Computed values

r²SCAN run on RbBr3 [I4/mcm, No. 140] finished: ε∞ = 4.15, lowest optical phonon frequency at Γ = 25 cm-1, highest Γ-point phonon frequency including LO–TO splitting = 224 cm-1
r²SCAN run on Al4As2O9 [Pbam, No. 55] finished: ε∞ = 3.36, lowest optical phonon frequency at Γ = 134 cm-1, highest Γ-point phonon frequency including LO–TO splitting = 1028 cm-1, mean infrared-active phonon frequency = 362 cm-1
r²SCAN run on BaZnO2 [P3121, No. 152] finished: ε∞ = 3.88, lowest optical phonon frequency at Γ = 76 cm-1, highest Γ-point phonon frequency including LO–TO splitting = 630 cm-1
r²SCAN run on KTlCl2 [I4/mmm, No. 139] finished: ε∞ = 3.74
r²SCAN run on La2O2Te [I4/mmm, No. 139] finished: ε∞ = 6.17, min. optical phonon freq. = 72 cm-1, frequency of the highest phonon mode = 522 cm-1
r²SCAN run on NaGaCl4 [I-4, No. 82] finished: ε∞ = 2.48
r²SCAN run on Pb2Os(CN)6 [P-3] finished: ε∞ = 4.09
r²SCAN run on TaNbO5 [P-1, No. 2] finished: ε∞ = 5.43